Simulation summary

Compound	Symmetry	System	Theory	Hole mass (harmonic mean over directions) [m_e]
lead zirconium titanium oxide Pb<sub>2</sub>ZrTiO<sub>6</sub>	P4/mmm	at 7.5 GPa	DFT (LDA)	0.400